Computed values

HfNSTi (space group P3̄m1)
functional: MACE-MPA-0 (machine-learned potential)
atomic volume: 13.4 A^3/atom